Ga$_2$Hf$_3$ in P4/mbm
functional: HSE06
calculated band gap E$_g$: 0.00 eV